Calculated properties

r2SCAN+rVV10 predicts that beryllium cadmium telluride (Be4CdTe5) [I-4m2, tetragonal] (-0.8% uniaxial strain along [001]) has a theoretical electronic band gap of 2.0 eV.